Simulation summary

hexagonal Rh6ScP4 (space group P-6), dilute solid solution of yttrium by r²SCAN (remark: it replaces Sc; with a chemical potential of -2.75 eV for the replaced atom) -> heat of solution from its element -3.09 eV
MoB-type tungsten monoboride, dilute solid solution of copper by r²SCAN (remark: it replaces W; with a chemical potential of -0.41 eV for the replaced atom) -> heat of solution from its element 1.22 eV
tetragonal Sn2Mg4Sr (space group P42/mnm), dilute solid solution of manganese by r²SCAN (remark: it replaces Mg; with a chemical potential of 0.0 eV for the replaced atom) -> heat of solution from its element 0.43 eV
tetragonal tungsten disilicide (space group I4/mmm), dilute solid solution of molybdenum by r²SCAN (remark: it replaces W; with a chemical potential of -0.94 eV for the replaced atom) -> heat of solution from its element -1.42 eV
YPd2Ge2 (space group I4/mmm), dilute B solute on Ge's site by r²SCAN (remark: with a chemical potential of -0.35 eV for the replaced atom) -> heat of solution from its element 0.85 eV
Ni3Rh3S8 (space group R-3m), dilute Al solute by r²SCAN (remark: it replaces Ni; with a chemical potential of -0.58 eV for the replaced atom) -> heat of solution from its element -2.26 eV
L12 AlCu3, dilute solid solution of tungsten by r²SCAN (remark: it replaces Cu; with a chemical potential of -0.06 eV for the replaced atom) -> heat of solution from its element 1.68 eV
LaRh3Si2 (space group Imma), dilute Ga solute by r²SCAN (remark: it replaces Si; with a chemical potential of -2.19 eV for the replaced atom) -> heat of solution from its element -1.58 eV